DFT results

Formula & System & Method & Remark & Relative energy (AcBbA BcCaB stacking taken as zero) [meV per unit cell] & Interlayer separation measured between the facing planes of atoms [Å] & Electrostatic potential jump from the vacuum below to the vacuum above [mV] \\
\hline
a bilayer of α-In2Se3 (fourfold side down) on α-In2Se3 (fourfold side up) with its upper layer shifted 5/12 of the cell's long diagonal from AcBbA AbBcA stacking & at +4% biaxial strain, sites lettered from the bottom, anions in capitals, AcBbA BcCaB is at 1/3 & r2SCAN+rVV10 & not checked against measurements & 13.80 & 3.100 & 21.0 \\